{"compound": "amorphous-phase Co50W50", "system": "melt-and-quench model, FM starting guess for the moments", "method": "LDA on PBEsol geometries", "remark": "a learned potential made the glass", "mean magnitude of the local magnetic moments [μ_B]": 0.00, "largest local magnetic moment magnitude [μ_B]": 0.14}
{"compound": "RuAl", "space_group": "Pm-3m", "system": "antisite disorder, long-range order parameter 0.51, where 1 is ordered and 0 random, begun with parallel moments", "method": "DFT (PBEsol)", "remark": "relaxed without spin", "average local moment magnitude [μ_B]": 0.01, "maximum absolute atomic magnetic moment [μ_B]": 1.07}
{"compound": "TiSi", "space_group": "Pnma", "system": "antisite disorder, long-range order parameter 0.75, where 1 is ordered and 0 random, begun with parallel moments", "method": "LDA on PBEsol geometries", "remark": "the lattice partly rebuilt itself on relaxing; a cell changed shape, which a film might not allow; relaxed without spin", "average local moment magnitude [μ_B]": 0.00, "maximum absolute atomic magnetic moment [μ_B]": 0.00}